When monoclinic NaO₅PV (space group C2/c) (spin-unpolarized) is calculated with LDA+U (remark: doubtful: it includes the strain energy of another functional's geometry), the energy relative to the solution obtained from ferromagnetic initial spins is 931.9 meV per V atom. We ran PBE+D3(BJ) on monoclinic HfS₄V (space group C2/m) (spin-unpolarized) and found that its energy relative to the solution obtained from ferromagnetic initial spins is 60.36 meV per V atom. We ran DFT-LDA on monoclinic HfO₄V (space group Pc) (spin-unpolarized) (remark: doubtful: it includes the strain energy of another functional's geometry) and found that its energy relative to the solution obtained from ferromagnetic initial spins is 99.09 meV per V atom. We ran optB88-vdW on trigonal SnTe₄V (space group P3m1) (spin-unpolarized) (remark: doubtful: it includes the strain energy of another functional's geometry) and found that its energy relative to the solution obtained from ferromagnetic initial spins is 261.9 meV per V atom.